surface reaction CH2CH2I_ads → CH2CHI_ads + H_ads on single-crystal Ni(111) by harmonic transition-state theory on r2SCAN+rVV10//rev-vdW-DF2 (remark: the same calculation in rev-vdW-DF2 missed its lab check on barriers; the path may rise further; only an estimate, as no saddle converged; a reactant or product has no intact minimum; further bonds break past the saddle) -> log10 k_f(200 °C) in s⁻¹ 11.8, log10 k_f(300 °C) in s⁻¹ 11.9, log10 k_f(400 °C) in s⁻¹ 11.9
the reaction C2H4* → 2 CH2* on Si-terminated NbSi2(10-12) by harmonic transition-state theory on rev-vdW-DF2 (remark: this method missed its lab check on barriers) -> log10 k_f(200 °C) in s⁻¹ 3.8, log10 k_f(300 °C) in s⁻¹ 5.4, log10 k_f(400 °C) in s⁻¹ 6.6, 300 °C reverse rate constant per site at unit coverages, log10(k/s⁻¹) 1.9, log10 of the reactive uptake coefficient per gas-surface collision at T = 300 °C -2.0
surface reaction BHBr_ads → BBr_ads + H_ads on single-crystal W(110) by harmonic transition-state theory on RPBE//rev-vdW-DF2 -> log10 k_f(200 °C) in s⁻¹ 11.4, log10 k_f(300 °C) in s⁻¹ 11.6, log10 k_f(400 °C) in s⁻¹ 11.9, 300 °C reverse rate constant per site at unit coverages, log10(k/s⁻¹) 9.3
reaction Co(EtCp)2* → Co(cyclo[C(CHCH3)CHCHCHCH])(EtCp)* + H* on Al/Co-terminated CoAl(110) precovered with 1.9 CH3CH(CH2)CH3 per nm², lateral cell area: 1.6 nm² by harmonic transition-state theory on rev-vdW-DF2 (remark: this method missed its lab check on clean surfaces' barriers; the program warned about an electronic state; may be too fast, as any rise to the separated fragments isn't counted) -> log10 k_f(200 °C) in s⁻¹ 6.1, log10 k_f(300 °C) in s⁻¹ 7.4, log10 k_f(400 °C) in s⁻¹ 8.3
Cl atom transfer from adsorbed RuCl2(CO)2 to the Al-terminated RuAl(100) surface, leaving RuCl(CO)2* by harmonic transition-state theory on r2SCAN+rVV10//rev-vdW-DF2 (remark: the same calculation in rev-vdW-DF2 missed its lab check on barriers; the barrier may be too low, as DFT didn't follow the whole path) -> log10 k_f(200 °C) in s⁻¹ 9.8, log10 k_f(300 °C) in s⁻¹ 10.5, log10 k_f(400 °C) in s⁻¹ 11.1, 300 °C reverse rate constant per site at unit coverages, log10(k/s⁻¹) 5.0
Al(CH3)Cl2* dissociation into AlCl2* and CH3* on the Al/Rh-terminated RhAl(110) surface by harmonic transition-state theory on r2SCAN+rVV10//rev-vdW-DF2 (remark: the same calculation in rev-vdW-DF2 missed its lab check on barriers) -> log10 k_f(200 °C) in s⁻¹ 8.7, log10 k_f(300 °C) in s⁻¹ 9.2, log10 k_f(400 °C) in s⁻¹ 9.6, 300 °C reverse rate constant per site at unit coverages, log10(k/s⁻¹) 9.8, log10 of the reactive uptake coefficient per gas-surface collision at T = 300 °C 0.0
the reaction Ru(acac)2* + H* → Ru(acac)* + Hacac* on Ru(10-11), Hacac: acetylacetone (enol), acac: acetylacetonate by harmonic transition-state theory on rev-vdW-DF2 (remark: this method missed its lab check on barriers; only an estimate, as no saddle converged) -> base-10 logarithm of the per-site forward rate constant in s⁻¹ at 200 °C and unit coverages -5.7, base-10 logarithm of the per-site forward rate constant in s⁻¹ at 300 °C and unit coverages -2.1, base-10 logarithm of the per-site forward rate constant in s⁻¹ at 400 °C and unit coverages 0.4
elementary step CH3NH* + * → CH3* + NH* on Rh(111) by harmonic transition-state theory on rev-vdW-DF2 (remark: this method missed its lab check on barriers) -> log10 k_f(200 °C) in s⁻¹ -1.4, log10 k_f(300 °C) in s⁻¹ 1.2, log10 k_f(400 °C) in s⁻¹ 3.0, 300 °C reverse rate constant per site at unit coverages, log10(k/s⁻¹) -2.2
the reaction CHCNCH* → CHCNC* + H* on Al/Ir-terminated IrAl(110) by harmonic transition-state theory on RPBE//rev-vdW-DF2 -> log10 k_f(200 °C) in s⁻¹ -0.2, log10 k_f(300 °C) in s⁻¹ 2.1, log10 k_f(400 °C) in s⁻¹ 3.8, 300 °C reverse rate constant per site at unit coverages, log10(k/s⁻¹) 1.6
reaction Mo((CH3)3CN)2(C2H5)Cl* → Mo((CH3)3CN)2Cl* + C2H5* on Mo(110) by harmonic transition-state theory on rev-vdW-DF2 (remark: this method missed its lab check on barriers; a bond is so stretched that an adsorbate may be little more than its pieces; an earlier saddle may be higher) -> log10 k_f(200 °C) in s⁻¹ 11.3, log10 k_f(300 °C) in s⁻¹ 11.5, log10 k_f(400 °C) in s⁻¹ 11.7
the reaction SiHN(CH3)2* → SiN(CH3)2* + H* on Si-terminated NiSi2(111) by harmonic transition-state theory on r2SCAN+rVV10//rev-vdW-DF2 (remark: the same calculation in rev-vdW-DF2 missed its lab check on barriers) -> log10 k_f(200 °C) in s⁻¹ 7.7, log10 k_f(300 °C) in s⁻¹ 8.7, log10 k_f(400 °C) in s⁻¹ 9.4, 300 °C reverse rate constant per site at unit coverages, log10(k/s⁻¹) 7.2
reaction Ir(CH2CHCHCH2)(Cp)* → Ir(cyclo[CCHCHCHCH])(CH2CHCHCH2)* + H* on Ir(211) by harmonic transition-state theory on r2SCAN+rVV10//rev-vdW-DF2 (remark: the same calculation in rev-vdW-DF2 missed its lab check on barriers; the barrier may be far too high, as the path may not begin at the reactant's lowest pose; DFT didn't follow the whole path) -> log10 k_f(200 °C) in s⁻¹ 2.5, log10 k_f(300 °C) in s⁻¹ 4.4, log10 k_f(400 °C) in s⁻¹ 5.7, 300 °C reverse rate constant per site at unit coverages, log10(k/s⁻¹) -14.6, log10 of the reactive uptake coefficient per gas-surface collision at T = 300 °C 0.0
the reaction SiI2* → SiI* + I* on Ni/Si-terminated NiSi(111) by harmonic transition-state theory on r2SCAN+rVV10//rev-vdW-DF2 (remark: the same calculation in rev-vdW-DF2 missed its lab check on barriers; the surface itself rearranges; a bond is so stretched that an adsorbate may be little more than its pieces; the saddle has no imaginary mode on a rigid slab; the barrier may be too low, as DFT didn't follow the whole path) -> log10 k_f(200 °C) in s⁻¹ 12.0, log10 k_f(300 °C) in s⁻¹ 12.1, log10 k_f(400 °C) in s⁻¹ 12.1
elementary step CH2* → CH* + H* on Si-terminated MoSi2(10-11) (hexagonal phase) by harmonic transition-state theory on rev-vdW-DF2 (remark: this method missed its lab check on barriers) -> log10 k_f(200 °C) in s⁻¹ 5.8, log10 k_f(300 °C) in s⁻¹ 7.1, log10 k_f(400 °C) in s⁻¹ 8.0, 300 °C reverse rate constant per site at unit coverages, log10(k/s⁻¹) 7.4
SiClF2* dissociation into SiF2* and Cl* on the Si-terminated C49-TiSi2(021) surface (a < c < b) by harmonic transition-state theory on r2SCAN+rVV10//rev-vdW-DF2 (remark: the same calculation in rev-vdW-DF2 missed its lab check on barriers; no saddle was found on the path) -> log10 k_f(200 °C) in s⁻¹ 7.7, log10 k_f(300 °C) in s⁻¹ 8.8, log10 k_f(400 °C) in s⁻¹ 9.5, 300 °C reverse rate constant per site at unit coverages, log10(k/s⁻¹) 4.6
the reaction SiH2CH2CHCH2* → SiHCH2CHCH2* + H* on Si-terminated IrSi(011) (axes b < a < c) by harmonic transition-state theory on optB88-vdW//rev-vdW-DF2 (remark: the same calculation in rev-vdW-DF2 missed its lab check on barriers) -> log10 k_f(200 °C) in s⁻¹ 10.2, log10 k_f(300 °C) in s⁻¹ 10.7, log10 k_f(400 °C) in s⁻¹ 11.1, 300 °C reverse rate constant per site at unit coverages, log10(k/s⁻¹) 9.5